Formula  Case  Theory  Remark  Zr(film)–C(electrode) contacts per unit interface area [per nm²]  Length of the shortest contact between zirconium in the film and carbon in the electrode [Å]  Mean contact distance d(Zr_film–C_electrode) [Å]  Zr(film)–Ti(electrode) contacts per unit interface area [per nm²]  Length of the shortest contact between zirconium in the film and titanium in the electrode [Å]  Mean contact distance d(Zr_film–Ti_electrode) [Å]
short-circuited TiC(111)/Hf0.5Zr0.5O2(001)/TiC(111) capacitor with a polar Pca2_1 film and C-terminated electrodes  8 cation planes thick, ordered alloy, rock-salt TiC strained to fit the film, single domain, polarization counted from cubic fluorite, at the interface that the polarization points toward  r2SCAN+rVV10  not checked against measurements; an electrode reconstructed; an interface reacted; the film reconstructed here  13.9  2.30  2.62  10.1  3.04  3.57